Relaxed structures from a DFT study of Hf on In's site near the interface of amorphous HfO2 on amorphous In2O3

They can include metastable forms and reference structures, such as a clean host or a free molecule. Learned potentials proposed many of the starting structures, and made any amorphous part.

A periodic cell (Hf41In51O158, charge +1), relaxed in HSE06:
250
Lattice="11 0 0 0 11 0 0 0 26.2338" pbc="T T T"
O 10.875 9.489 0.04
Hf 7.72 8.124 0.23
Hf 5.556 5.501 0.345
O 9.52 7.144 0.276
O 5.805 9.454 0.289
O 0.021 4.542 0.427
In 9.855 0.24 0.61
O 1.07 0.832 0.583
In 1.802 5.691 0.567
O 3.872 6.462 0.551
O 7.755 0.839 0.741
O 2.735 3.668 1.002
O 2.764 9.676 1.118
In 5.745 0.334 1.395
In 0.793 2.893 1.437
In 4.277 8.302 1.421
O 3.799 1.269 1.618
O 6.51 7.152 1.664
O 8.643 9.272 1.724
O 9.935 1.947 1.907
In 10.706 8.302 1.92
In 7.973 2.82 2.03
O 5.587 4.59 2.107
O 1.47 7.195 2.095
In 2.129 0.133 2.461
O 6.137 2.007 2.635
In 4.216 3.053 2.714
O 1.045 4.717 2.948
O 8.351 4.695 2.931
O 0.224 10.138 3.097
O 5.631 10.172 3.241
O 1.384 1.921 3.304
In 7.422 9.101 3.348
In 6.639 5.832 3.408
O 4.179 7.562 3.393
In 10.191 5.277 3.653
In 2.356 6.413 3.797
O 10.071 7.392 3.785
In 10.316 1.397 3.921
O 8.281 1.978 4.105
O 3.521 4.451 4.206
In 6.376 0.92 4.532
O 7.186 7.472 4.513
O 2.667 10.523 4.533
O 4.389 1.937 4.671
In 1.602 3.565 4.693
O 10.461 3.367 4.79
In 4.202 9.017 4.895
O 7.884 10.379 4.911
In 0.799 9.537 5.045
O 2.238 7.995 5.332
O 6.465 4.86 5.353
In 8.358 3.478 5.589
O 1.3 5.532 5.617
In 8.995 7.455 5.645
O 10.706 0.428 5.703
O 9.251 5.423 5.712
In 4.83 3.613 5.84
In 3.206 0.819 6.144
O 5.059 10.618 6.217
O 6.73 2.265 6.253
O 1.867 2.472 6.443
O 10.363 8.863 6.491
In 8.994 10.503 6.613
O 4.66 7.823 6.651
In 6.091 6.226 6.976
In 2.644 6.656 7.016
In 10.785 4.912 7.073
O 4.244 5.124 7.217
O 7.584 7.731 7.188
O 9.669 3.069 7.44
In 0.332 1.547 7.535
O 4.261 2.241 7.547
O 1.807 10.836 7.629
In 6.003 1.105 7.794
In 5.725 9.124 7.962
O 7.417 10.469 8.009
O 1.626 4.958 8.176
O 10.164 6.496 8.317
O 9.995 0.157 8.412
O 7.351 5.016 8.472
In 3.044 3.563 8.597
O 1.72 7.652 8.584
In 0.37 9.213 8.575
O 4.669 10.755 9.016
In 8.346 7.138 9.056
O 5.948 7.369 9.195
In 8.656 3.381 9.336
O 1.543 2.136 9.368
O 7.104 1.657 9.507
In 2.645 0.284 9.574
In 0.747 6.016 9.74
O 9.503 8.968 9.671
O 10.417 4.317 9.905
Hf 8.538 10.889 9.949
In 6.043 4.994 10.054
O 4.185 4.231 10.172
O 1.334 9.941 10.426
O 6.774 9.873 10.593
O 9.434 1.703 10.712
In 5.596 0.622 10.815
In 0.351 2.914 11.068
O 8.008 7.164 11.127
O 7.687 4.151 11.173
In 5.705 8.009 11.215
O 3.66 1.077 11.259
O 3.59 7.419 11.291
O 0.441 7.163 11.43
O 1.666 4.765 11.486
In 9.672 8.264 11.797
O 5.765 5.958 11.861
In 1.985 8.58 11.858
In 3.661 5.403 11.979
O 8.998 10.295 11.977
O 6.764 1.053 12.414
In 8.227 2.557 12.391
O 1.015 1.671 12.705
In 7.74 5.752 12.749
O 10.18 3.73 12.816
In 3.12 2.143 12.954
In 0.23 5.531 12.968
O 4.364 3.719 13.132
O 5.794 8.815 13.147
In 10.509 0.061 13.215
O 0.146 9.1 13.254
O 9.493 6.803 13.393
In 7.253 10.258 13.361
O 3.069 9.134 13.529
O 9.265 1.587 13.964
O 7.169 3.481 14.078
O 1.485 4.082 14.247
O 3.992 6.123 14.175
O 3.666 1.029 14.581
Hf 0.107 2.705 14.581
O 6.791 5.986 14.579
O 0.8 6.562 14.701
Hf 4.469 8.159 14.714
O 8.719 9.336 14.7
Hf 5.374 4.371 14.796
In 2.228 10.484 14.835
O 0.494 0.599 15.059
Hf 10.44 8.091 15.121
O 6.904 0.42 15.167
Hf 2.406 5.567 15.52
Hf 7.937 2.277 15.589
O 9.653 3.682 15.619
O 1.175 8.912 15.725
O 6.137 8.428 15.782
O 3.567 3.917 15.914
O 3.856 9.812 16.058
Hf 4.92 0.669 16.201
O 5.895 2.676 16.217
O 9.245 6.589 16.269
O 3.303 7.268 16.302
Hf 7.148 6.88 16.42
Hf 8.097 10.155 16.523
O 9.142 0.913 16.574
O 0.885 2.484 16.569
O 5.682 5.415 16.681
O 10.047 9.453 16.918
Hf 9.386 4.788 17.276
Hf 0.084 0.813 17.394
O 8.016 3.294 17.441
O 1.719 5.111 17.36
Hf 2.24 8.579 17.398
O 6.239 10.75 17.47
O 3.659 1.222 17.615
Hf 2.557 3.178 17.634
O 7.816 8.424 17.73
O 1.528 10.474 17.867
Hf 6.223 4.049 17.982
O 0.64 7.538 18.134
O 7.636 5.664 18.223
O 4.387 3.492 18.542
O 10.595 4.483 18.774
Hf 9.9 8.65 18.816
O 8.464 10.42 18.811
O 1.497 1.727 18.927
O 10.09 1.57 19.04
Hf 6.558 9.703 19.122
O 3.174 9.094 19.185
Hf 2.92 0.198 19.375
Hf 1.19 5.863 19.369
O 5.833 7.87 19.377
O 2.124 3.938 19.624
O 3.116 6.34 19.557
O 9.022 7.234 19.906
O 4.966 10.751 19.914
Hf 0.237 2.958 20.127
O 6.128 4.491 20.067
Hf 7.132 6.423 20.226
O 10.486 9.915 20.248
Hf 8.946 0.61 20.437
Hf 4.091 3.682 20.518
Hf 4.014 7.715 20.506
O 7.211 1.806 20.614
O 0.475 7.439 20.649
O 3.664 1.722 20.78
O 7.191 10.242 21.058
O 0.277 4.923 21.175
O 1.922 10.767 21.204
O 9.599 2.479 21.338
O 8.423 5.144 21.281
Hf 5.635 0.785 21.545
O 5.463 6.687 21.504
Hf 0.835 9.112 21.738
Hf 7.438 3.504 21.838
Hf 9.89 6.541 21.846
O 1.099 2.486 21.987
O 3.197 4.721 21.976
O 7.796 7.579 22.025
O 2.765 8.092 22.037
O 5.372 2.864 22.136
O 9.327 0.117 22.378
O 10.004 8.522 22.65
O 4.26 10.947 22.74
Hf 2.48 1.081 22.817
Hf 8.043 9.557 22.893
Hf 1.316 4.454 23.008
O 6.444 4.799 23.186
O 0.669 6.469 23.184
Hf 10.239 1.786 23.277
Hf 6.446 6.818 23.387
O 6.782 0.317 23.519
O 8.206 2.757 23.5
Hf 4.427 4.402 23.621
O 6.153 8.846 23.641
O 0.828 0.601 23.813
O 3.012 2.82 23.823
O 1.137 9.036 23.834
O 9.261 6.255 23.922
O 10.762 3.65 24.001
O 4.536 6.444 23.967
Hf 2.601 7.316 24.001
O 2.495 5.226 24.496
Hf 5.021 10.308 24.544
Hf 10.467 7.864 24.696
O 8.574 8.997 24.811
O 3.148 0.445 24.884
O 3.504 8.929 24.908
O 9.378 1.11 25.011
Hf 7.458 1.754 25.102
In 9.443 4.725 25.346
O 6.866 6.561 25.423
O 4.992 3.897 25.512
O 5.506 1.121 25.602
O 1.268 7.345 25.604
Hf 1.779 10.107 25.557
In 3.575 2.245 25.89
O 7.899 3.553 26.182

A periodic cell (Hf41In51O158, net moment 1 μB), relaxed in HSE06:
250
Lattice="11 0 0 0 11 0 0 0 26.2338" pbc="T T T"
O 10.87 9.495 0.023
Hf 7.71 8.125 0.241
Hf 5.535 5.532 0.346
O 9.509 7.158 0.281
O 5.793 9.466 0.27
O -0.001 4.545 0.402
O 3.843 6.485 0.523
In 9.836 0.241 0.627
O 1.051 0.849 0.567
In 1.774 5.696 0.62
O 7.741 0.839 0.726
O 2.715 3.681 0.99
O 2.748 9.706 1.1
In 5.736 0.356 1.39
In 0.767 2.905 1.424
In 4.252 8.324 1.406
O 3.787 1.289 1.599
O 6.485 7.151 1.625
O 8.645 9.317 1.696
O 9.908 1.967 1.898
In 10.712 8.338 1.922
In 7.956 2.869 2.037
O 5.561 4.632 2.11
O 1.484 7.245 2.093
In 2.119 0.164 2.455
O 6.123 2.042 2.606
In 4.202 3.084 2.699
O 1.014 4.758 2.9
O 8.3 4.742 2.957
O 0.212 10.177 3.081
O 5.645 10.218 3.229
O 1.362 1.957 3.291
In 6.577 5.91 3.43
O 4.198 7.582 3.372
In 7.471 9.212 3.362
In 10.164 5.333 3.628
In 2.355 6.461 3.801
O 10.053 7.441 3.759
In 10.291 1.447 3.928
O 8.259 2.03 4.092
O 3.49 4.515 4.177
In 6.351 0.98 4.544
O 7.185 7.566 4.473
O 2.682 10.565 4.502
O 4.373 2.014 4.637
In 1.577 3.615 4.666
O 10.436 3.43 4.766
In 4.22 9.056 4.866
O 7.89 10.459 4.949
In 0.802 9.59 5.041
O 2.238 8.046 5.31
O 6.427 4.998 5.394
In 8.324 3.565 5.553
O 1.279 5.585 5.585
In 8.964 7.52 5.636
O 10.709 0.474 5.701
O 9.233 5.489 5.691
In 4.8 3.725 5.804
In 3.21 0.878 6.113
O 6.702 2.383 6.215
O 5.108 10.696 6.173
O 1.833 2.529 6.422
O 10.371 8.893 6.485
O 4.646 7.911 6.635
In 9.013 10.551 6.644
In 10.764 4.958 7.03
In 2.629 6.713 6.999
In 6.033 6.323 7.107
O 4.189 5.196 7.236
O 7.595 7.863 7.187
O 9.655 3.106 7.436
In 0.342 1.578 7.539
O 4.218 2.335 7.451
O 1.872 10.879 7.596
In 6.001 1.331 7.825
In 5.755 9.316 7.859
O 7.474 10.767 8.112
O 1.565 4.989 8.155
O 10.114 0.097 8.425
O 10.075 6.436 8.378
In 2.979 3.592 8.534
In 0.417 9.259 8.547
O 7.279 5.133 8.597
O 1.68 7.648 8.577
O 4.729 10.915 8.972
In 8.253 7.138 9.085
O 5.97 7.656 9.122
In 8.713 3.464 9.336
O 1.539 2.13 9.375
In 2.688 0.306 9.562
O 6.629 2.348 9.561
In 0.705 6.023 9.74
O 9.559 8.938 9.72
O 10.467 4.282 9.996
Hf 8.658 10.767 9.997
In 6.032 4.441 10.143
O 4.047 4.131 10.199
O 1.391 9.937 10.394
O 9.26 1.686 10.599
O 6.83 10.05 10.652
In 5.636 0.788 10.78
In 0.446 2.892 11.122
In 5.669 7.939 11.143
O 7.944 7.283 11.181
O 3.678 0.995 11.302
O 7.822 4.205 11.288
O 3.573 7.399 11.274
O 1.663 4.772 11.539
O 0.45 7.15 11.453
O 5.747 5.855 11.706
In 9.693 8.238 11.84
In 1.994 8.586 11.834
In 3.66 5.389 11.952
O 9.018 10.277 12.04
In 8.285 2.55 12.419
O 6.722 1.147 12.47
In 7.678 5.815 12.717
O 1.113 1.722 12.776
O 10.224 3.666 12.851
In 3.177 2.115 12.951
In 0.232 5.505 12.988
O 4.415 3.696 13.127
O 5.793 8.729 13.089
In 7.145 10.265 13.246
O 0.171 9.01 13.313
O 9.49 6.754 13.413
O 3.09 9.077 13.531
In 10.226 10.799 13.667
O 9.267 1.58 14.012
O 7.186 3.435 14.159
O 3.992 6.099 14.163
O 1.491 4.099 14.295
O 3.692 0.989 14.595
Hf 0.163 2.667 14.551
O 6.734 5.974 14.556
O 8.776 9.399 14.635
Hf 4.497 8.113 14.695
Hf 5.4 4.314 14.801
O 0.798 6.508 14.769
In 2.248 10.451 14.792
O 0.523 0.567 15.133
O 6.898 0.353 15.157
Hf 10.465 7.988 15.163
Hf 2.443 5.531 15.53
Hf 7.949 2.214 15.625
O 9.677 3.603 15.657
O 6.213 8.426 15.721
O 1.184 8.903 15.733
O 3.591 3.872 15.922
O 3.861 9.769 16.064
Hf 4.928 0.631 16.212
O 5.904 2.609 16.266
O 9.197 6.508 16.253
O 3.347 7.242 16.307
Hf 7.135 6.828 16.431
Hf 8.064 10.064 16.515
O 9.163 0.8 16.576
O 0.93 2.474 16.576
O 5.698 5.355 16.692
O 9.98 9.245 16.886
Hf 9.384 4.726 17.28
Hf 0.117 0.833 17.41
O 1.774 5.087 17.383
Hf 2.274 8.568 17.378
O 8.032 3.224 17.482
O 6.251 10.718 17.486
O 3.652 1.17 17.629
Hf 2.581 3.153 17.647
O 7.743 8.364 17.745
O 1.476 10.433 17.913
Hf 6.239 3.993 18.004
O 0.678 7.499 18.113
O 7.638 5.612 18.24
O 4.407 3.439 18.562
O 10.621 4.463 18.763
Hf 9.948 8.611 18.846
O 8.496 10.353 18.805
O 1.501 1.708 18.942
O 10.085 1.571 19.035
Hf 6.571 9.666 19.134
O 3.178 9.072 19.186
Hf 2.922 0.169 19.391
Hf 1.214 5.842 19.358
O 5.82 7.847 19.398
O 2.14 3.914 19.635
O 3.134 6.316 19.575
O 9.019 7.217 19.902
O 4.971 10.717 19.927
Hf 0.242 2.947 20.135
O 6.13 4.465 20.083
Hf 7.128 6.399 20.23
O 10.5 9.915 20.264
Hf 8.956 0.584 20.428
Hf 4.099 3.655 20.533
Hf 4.014 7.7 20.524
O 7.217 1.787 20.606
O 0.458 7.446 20.614
O 3.664 1.695 20.791
O 7.208 10.229 21.051
O 0.284 4.915 21.164
O 1.926 10.746 21.216
O 9.604 2.46 21.337
O 8.43 5.126 21.28
O 5.462 6.662 21.51
Hf 5.646 0.761 21.553
Hf 7.441 3.486 21.837
Hf 9.892 6.529 21.845
Hf 0.84 9.095 21.751
O 1.106 2.474 21.984
O 3.205 4.708 21.973
O 7.796 7.565 22.018
O 2.756 8.074 22.048
O 5.38 2.838 22.141
O 9.327 0.107 22.375
O 10.002 8.51 22.647
O 4.259 10.931 22.736
Hf 2.491 1.074 22.818
Hf 8.043 9.547 22.894
Hf 1.324 4.447 23.003
O 6.445 4.79 23.178
O 0.673 6.463 23.16
Hf 10.239 1.772 23.28
Hf 6.451 6.811 23.39
O 6.782 0.307 23.506
O 8.213 2.751 23.499
Hf 4.428 4.403 23.628
O 6.143 8.841 23.62
O 0.832 0.589 23.811
O 3.012 2.819 23.817
O 1.129 9.024 23.843
O 9.261 6.249 23.915
O 10.764 3.642 23.985
O 4.54 6.443 23.975
Hf 2.593 7.305 24.023
O 2.501 5.219 24.478
Hf 5.017 10.299 24.548
Hf 10.456 7.862 24.705
O 8.56 8.986 24.803
O 3.15 0.453 24.872
O 3.49 8.932 24.909
O 9.377 1.1 25.009
Hf 7.454 1.752 25.106
In 9.43 4.712 25.324
O 6.873 6.557 25.411
O 4.989 3.905 25.517
Hf 1.763 10.135 25.547
O 5.501 1.126 25.582
O 1.241 7.307 25.601
In 3.569 2.257 25.887
O 7.894 3.549 26.172

A periodic cell (Hf81In103O316, charge +1), relaxed in HSE06:
500
Lattice="11 11 0 -11 11 0 0 0 26.2338" pbc="T T T"
O -0.127 9.495 0.032
O -0.127 20.497 0.029
Hf -3.284 8.116 0.243
Hf 7.717 8.119 0.245
O -1.483 7.16 0.297
O -5.213 9.455 0.293
O 5.787 9.458 0.304
O -1.481 18.168 0.299
O -0.003 4.541 0.411
Hf -5.438 5.511 0.356
O -0.004 15.54 0.407
Hf -5.436 16.511 0.353
O 3.866 6.458 0.535
O 3.864 17.458 0.528
In 1.789 5.677 0.59
In -1.169 11.233 0.635
In 9.833 11.235 0.635
O -9.952 11.852 0.575
O 1.048 11.851 0.578
In 1.787 16.68 0.579
O -3.261 11.845 0.74
O 7.737 11.848 0.745
O 2.718 3.67 1
O 2.714 14.673 0.998
O -8.263 9.704 1.103
O 2.737 9.71 1.109
In 0.765 2.898 1.425
In -6.77 8.311 1.378
In 4.221 8.311 1.384
In -5.267 11.347 1.4
In 5.73 11.348 1.405
In 0.764 13.899 1.428
O -4.486 7.122 1.632
O 6.519 7.126 1.637
O -7.213 12.283 1.609
O 3.786 12.286 1.613
O -2.354 9.323 1.698
O 8.642 9.325 1.706
O -1.092 1.96 1.916
In -0.274 8.319 1.91
O -1.093 12.958 1.916
In -0.283 19.325 1.913
In 7.95 13.846 2.042
In -3.05 13.852 2.043
O 1.504 7.225 2.08
O -5.422 15.616 2.125
O 5.571 15.615 2.128
O 1.486 18.222 2.073
In -8.889 11.161 2.452
In 2.111 11.163 2.46
O -4.879 13.025 2.628
O 6.121 13.026 2.634
In -6.795 14.079 2.7
In 4.201 14.078 2.707
O 1.014 4.743 2.907
O 1.007 15.746 2.91
O -2.701 4.703 3
O -2.701 15.708 3.013
O 0.227 10.151 3.081
O 0.216 21.161 3.083
O -5.351 10.216 3.25
O 1.362 1.952 3.299
O 5.642 10.224 3.27
O 1.359 12.954 3.302
In -4.411 5.901 3.437
O -6.813 7.594 3.357
O 4.2 7.595 3.366
In -3.523 9.211 3.361
In 7.466 9.209 3.363
In -4.415 16.909 3.437
In -0.83 5.318 3.626
In -0.831 16.332 3.636
O -0.937 7.422 3.748
In 2.363 6.454 3.792
In 2.354 17.457 3.784
O -0.937 18.438 3.767
In -0.704 1.453 3.941
In -0.71 12.45 3.943
O -2.743 13.015 4.108
O 8.26 13.013 4.115
O 3.495 4.523 4.174
O 3.488 15.519 4.176
O -3.799 7.561 4.464
O 7.198 7.566 4.478
O -8.33 10.572 4.509
O 2.678 10.572 4.526
In -4.652 11.969 4.562
In 6.347 11.977 4.57
O -6.64 13.03 4.645
In 1.588 3.611 4.664
O 4.366 13.023 4.657
In 1.576 14.616 4.668
O -0.553 3.423 4.79
In -6.782 9.069 4.848
O -0.564 14.427 4.79
In 4.217 9.069 4.862
In 0.798 9.581 5.04
O -3.101 10.448 4.953
O 7.88 10.442 4.966
In 0.798 20.588 5.039
O 2.241 8.041 5.3
O 2.234 19.046 5.293
O -4.574 5.005 5.41
O -4.578 16.018 5.408
In -2.687 3.57 5.546
In -2.686 14.576 5.534
O 1.286 5.581 5.579
In -2.026 7.503 5.628
O 1.273 16.59 5.576
In -2.031 18.517 5.646
O -0.294 0.469 5.704
O -1.76 5.476 5.682
O -0.286 11.461 5.695
O -1.77 16.488 5.693
In -6.196 14.738 5.807
In 4.797 14.738 5.809
O -5.91 10.709 6.146
In -7.791 11.887 6.115
In 3.204 11.888 6.137
O 5.098 10.718 6.202
O -4.309 13.403 6.213
O 6.7 13.385 6.232
O 1.826 2.535 6.43
O 1.824 13.538 6.425
O -0.632 8.88 6.457
O -0.634 19.902 6.477
O -6.353 7.931 6.614
O 4.645 7.944 6.636
In -1.99 10.531 6.661
In 9.003 10.558 6.651
In -0.226 4.927 7.016
In 2.612 6.722 6.996
In -0.243 15.954 7.029
In 2.623 17.724 6.98
In -4.974 6.339 7.137
In 6.023 6.353 7.12
O 4.187 5.223 7.222
O -3.392 7.85 7.17
O 7.6 7.86 7.19
O 4.178 16.222 7.216
O -1.349 3.092 7.439
O -1.353 14.116 7.445
In 0.339 1.574 7.546
In 0.337 12.578 7.531
O -6.781 13.352 7.45
O 4.209 13.367 7.456
O -9.129 10.887 7.592
O 1.895 10.908 7.626
In -4.995 12.35 7.836
In -5.248 9.32 7.853
In 5.721 9.355 7.886
In 5.985 12.361 7.858
O -3.581 10.756 8.049
O 1.575 5.005 8.149
O 7.451 10.779 8.105
O 1.56 16.003 8.14
O -0.926 6.385 8.347
O -0.917 17.476 8.337
O -0.86 11.09 8.391
O 10.1 11.098 8.42
In 2.976 3.6 8.535
In 2.968 14.611 8.548
O -3.711 5.126 8.591
O 1.669 7.672 8.563
In 0.403 9.279 8.592
O -3.738 16.15 8.606
O 1.68 18.669 8.552
In 0.4 20.267 8.554
O -6.269 10.925 8.952
O 4.701 10.963 9.014
In -2.72 7.157 9.071
O -5.043 7.636 9.088
O 5.954 7.686 9.113
In -2.741 18.137 9.083
In -2.28 3.48 9.345
In -2.3 14.468 9.347
O 1.547 2.132 9.366
O 1.509 13.167 9.366
In -8.302 11.309 9.556
In 2.661 11.354 9.614
O -4.364 13.354 9.569
O 6.599 13.367 9.588
In 0.693 6.039 9.728
O -1.408 8.842 9.683
In 0.708 17.046 9.717
O -1.455 19.948 9.713
O -0.506 4.268 9.975
In -2.348 10.769 9.984
Hf 8.622 10.778 10.01
O -0.565 15.359 9.995
O 4.041 4.155 10.188
O 4.056 15.201 10.164
In -4.973 15.437 10.161
In 6.045 15.47 10.153
O -9.604 9.941 10.38
O 1.388 9.963 10.439
O 6.788 10.091 10.647
O 9.223 12.688 10.577
O -1.675 12.783 10.628
O -4.271 9.951 10.772
In -5.338 11.736 10.795
In 5.581 11.843 10.842
In 0.49 2.925 11.133
In -5.304 7.979 11.144
In 5.661 7.952 11.139
In 0.352 13.887 11.086
O -3.056 7.279 11.159
O -3.063 18.291 11.168
O -3.163 4.218 11.284
O -7.416 7.419 11.261
O 3.569 7.415 11.264
O -7.302 12.009 11.272
O 3.618 12.131 11.341
O -3.188 15.22 11.298
O 0.458 7.158 11.445
O 0.452 18.157 11.431
O 1.665 4.79 11.532
O 1.671 15.753 11.523
O -5.245 5.88 11.704
O 5.738 5.871 11.7
In -1.307 8.257 11.809
In -1.312 19.241 11.834
In 1.998 19.592 11.828
In 1.994 8.583 11.869
In 3.673 16.409 11.945
In 3.653 5.407 11.959
O 9.007 10.276 12.039
O -1.959 10.267 12.064
In -2.728 13.552 12.425
In 8.299 13.561 12.42
O -4.262 12.138 12.475
O 6.738 12.155 12.481
In -3.313 5.846 12.707
O 0.974 12.603 12.712
In -3.337 16.825 12.722
O 1.154 1.749 12.768
O -0.765 3.666 12.835
In -7.783 13.097 12.944
O -0.766 14.675 12.867
In 0.232 16.493 12.937
In 0.226 5.525 12.992
In 3.053 13.231 13.044
O 5.8 8.731 13.081
O -6.583 14.705 13.115
O 4.448 14.703 13.104
O -5.186 8.691 13.155
In -3.79 10.232 13.243
O 0.197 9.067 13.293
In 7.141 10.27 13.254
In -0.482 11.015 13.284
O 0.165 19.994 13.297
O -1.499 6.777 13.385
O -1.513 17.75 13.395
O -7.914 9.082 13.52
O 3.111 9.095 13.543
In 10.206 10.772 13.697
O -1.724 12.56 14.001
O 9.287 12.578 14.004
O 3.99 17.085 14.149
O 3.977 6.109 14.154
O 7.208 14.425 14.158
O -3.819 14.462 14.152
O 1.607 14.925 14.217
O 1.472 4.131 14.298
Hf 0.177 2.667 14.538
O -4.236 5.969 14.551
O 8.779 9.378 14.628
O -7.3 11.971 14.587
O 3.665 12.027 14.606
Hf 0.123 13.658 14.602
O -4.296 16.998 14.55
O 0.808 6.567 14.731
Hf -6.507 8.093 14.687
Hf 4.512 8.125 14.701
O -2.284 9.278 14.695
In -8.76 10.437 14.789
In 2.266 10.456 14.835
Hf -5.616 15.326 14.801
Hf 5.427 15.306 14.79
O 0.774 17.396 14.754
O 0.53 0.56 15.122
Hf -0.542 8.077 15.133
O 0.519 11.567 15.102
O 6.91 11.347 15.156
O -4.097 11.356 15.15
Hf -0.543 18.942 15.152
Hf 2.421 5.563 15.521
Hf 2.455 16.485 15.516
O -1.306 3.602 15.65
Hf -3.068 13.209 15.6
Hf 7.971 13.212 15.63
O 6.247 8.444 15.711
O 1.208 8.903 15.746
O -1.327 14.625 15.653
O 1.171 19.854 15.705
O -4.876 8.379 15.814
O 3.579 3.895 15.916
O 3.617 14.853 15.923
O -7.178 9.755 16.076
O 3.909 9.778 16.051
Hf -6.073 11.619 16.207
Hf 4.942 11.64 16.206
O -1.818 17.49 16.245
O -1.751 6.537 16.258
O 3.364 7.253 16.313
O -5.111 13.606 16.251
O 5.928 13.609 16.263
O 3.311 18.197 16.295
Hf -3.838 6.838 16.416
Hf -3.869 17.827 16.434
Hf 8.06 10.041 16.515
Hf -2.903 10.093 16.491
O 0.942 2.472 16.562
O -1.85 11.848 16.583
O 9.177 11.777 16.57
O 0.902 13.45 16.598
O -5.278 5.354 16.675
O -5.302 16.355 16.695
O -0.944 9.4 16.914
O -1.039 20.184 16.874
Hf -1.592 4.744 17.266
Hf -1.626 15.718 17.294
Hf 0.122 0.844 17.41
O 1.756 5.102 17.377
Hf 2.266 8.547 17.403
Hf 0.097 11.773 17.399
O 1.77 16.053 17.366
Hf 2.278 19.557 17.356
O -2.948 3.237 17.474
O -4.75 10.706 17.47
O 6.263 10.726 17.49
O -2.98 14.222 17.467
Hf 2.579 3.171 17.637
O -7.351 12.166 17.621
O 3.676 12.175 17.634
Hf 2.584 14.123 17.65
O -3.172 8.382 17.731
O 7.721 8.352 17.758
O -9.544 10.421 17.9
O 1.539 10.438 17.889
Hf -4.766 14.988 18.001
Hf 6.252 14.998 17.991
O 0.661 7.512 18.137
O 0.684 18.479 18.106
O -3.347 5.623 18.228
O -3.365 16.606 18.248
O -6.598 14.435 18.561
O 4.413 14.453 18.556
O -0.38 4.46 18.77
Hf -1.087 8.625 18.82
O 8.509 10.337 18.806
O -2.52 10.377 18.823
O -0.382 15.452 18.77
Hf -1.036 19.597 18.849
O 1.503 1.709 18.936
O 1.511 12.687 18.948
O -0.914 1.568 19.038
O -0.902 12.547 19.042
Hf -4.426 9.671 19.12
Hf 6.577 9.664 19.136
O -7.822 9.067 19.168
O 3.182 9.062 19.204
Hf 1.22 16.827 19.346
Hf 1.204 5.841 19.371
O -5.157 7.841 19.373
O 5.818 7.848 19.421
Hf -8.079 11.166 19.376
Hf 2.933 11.163 19.389
O 2.137 3.915 19.635
O 3.129 6.311 19.572
O 2.144 14.9 19.631
O 3.141 17.302 19.572
O -1.966 7.209 19.91
O -6.03 10.714 19.919
O 4.979 10.721 19.927
O -1.978 18.21 19.906
Hf 0.242 2.943 20.137
Hf 0.25 13.929 20.129
O -4.872 15.458 20.083
O 6.147 15.462 20.079
Hf -3.857 6.395 20.22
Hf -3.872 17.394 20.23
O -0.501 9.896 20.255
O -0.492 20.91 20.267
Hf -2.044 11.585 20.437
Hf 8.962 11.573 20.431
Hf -6.976 7.698 20.502
Hf 4.013 7.687 20.531
Hf -6.905 14.655 20.533
Hf 4.108 14.658 20.526
O -3.782 12.787 20.619
O 7.225 12.781 20.615
O 0.458 18.441 20.603
O 0.483 7.421 20.651
O -7.331 12.691 20.788
O 3.676 12.696 20.795
O -3.804 10.226 21.061
O 7.213 10.226 21.057
O 0.282 4.902 21.178
O -9.068 10.743 21.214
O 1.931 10.743 21.221
O 0.291 15.909 21.165
O -1.392 2.451 21.346
O -2.566 5.124 21.289
O -1.39 13.455 21.343
O -2.573 16.124 21.29
O 5.462 6.641 21.517
O -5.529 6.667 21.497
Hf -5.358 11.757 21.545
Hf 5.647 11.764 21.549
Hf 0.84 9.091 21.747
Hf 0.846 20.089 21.741
Hf -1.102 6.525 21.85
Hf -3.561 14.485 21.848
Hf 7.447 14.484 21.84
Hf -1.101 17.522 21.841
O 1.108 2.466 21.99
O 3.203 4.703 21.983
O -3.199 7.564 22.025
O 1.109 13.465 21.988
O 3.209 15.701 21.976
O -3.205 18.562 22.026
O 2.766 19.073 22.031
O 2.766 8.074 22.061
O -5.624 13.839 22.147
O 5.387 13.84 22.143
O -1.666 11.099 22.383
O 9.331 11.099 22.382
O -0.994 19.5 22.647
O -0.993 8.504 22.654
O -6.735 10.929 22.742
O 4.268 10.93 22.745
Hf -8.508 12.068 22.816
Hf 2.495 12.069 22.816
Hf -2.954 9.541 22.897
Hf 8.046 9.54 22.898
Hf 1.326 4.439 23.012
Hf 1.33 15.441 22.997
O -4.552 4.788 23.185
O 0.676 6.452 23.181
O -4.551 15.782 23.2
O 0.687 17.463 23.15
Hf -0.758 1.762 23.285
Hf -0.754 12.765 23.283
Hf -4.555 6.81 23.381
Hf 6.444 6.807 23.389
O -4.212 11.307 23.523
O 6.788 11.305 23.523
O -2.778 13.757 23.514
O 8.218 13.756 23.513
O -4.852 8.839 23.634
O 6.146 8.837 23.638
Hf -6.57 15.395 23.634
Hf 4.433 15.397 23.629
O 1.132 9.02 23.846
O -10.163 11.583 23.822
O 0.839 11.584 23.824
O -7.987 13.813 23.824
O 3.018 13.814 23.822
O 1.134 20.022 23.836
O -1.733 6.242 23.928
O -1.72 17.241 23.926
O -0.229 3.627 23.998
O 4.536 6.437 23.976
Hf 2.595 7.302 24.024
O -0.224 14.632 23.989
O 4.533 17.441 23.955
Hf 2.597 18.303 24.005
O 2.499 5.212 24.499
O 2.497 16.216 24.488
Hf -5.98 10.298 24.55
Hf 5.019 10.299 24.553
Hf -0.539 7.854 24.707
Hf -0.539 18.857 24.702
O -2.433 8.981 24.81
O 8.569 8.981 24.809
O -7.508 8.924 24.917
O 3.493 8.926 24.928
O -7.846 11.447 24.878
O 3.155 11.449 24.88
O -1.621 12.1 25.02
O 9.375 12.096 25.02
Hf -3.546 12.743 25.107
Hf 7.452 12.745 25.107
In -1.569 4.691 25.318
In -1.567 15.684 25.312
O -4.133 6.56 25.409
O -4.124 17.559 25.414
Hf -9.239 10.131 25.537
Hf 1.759 10.136 25.542
O -6.01 14.895 25.526
O 4.992 14.897 25.522
O 1.248 7.312 25.611
O -5.498 12.117 25.597
O 5.502 12.117 25.599
O 1.248 18.311 25.595
In -7.43 13.249 25.889
In 3.571 13.253 25.889
O -3.114 3.553 26.188
O -3.113 14.553 26.189
